According to HSE06, a (11-20) slab of ordered Cd0.75Hg0.25S0.5Te0.5 (P3m1) (4.4 Å thick layer) has an average nearest-neighbor distance ⟨d_NN⟩ of 2.538 angstrom, a vertical distance between the film's topmost and bottommost nuclei of 3.101 angstrom and a minimum distance between any two atoms of 2.461 angstrom.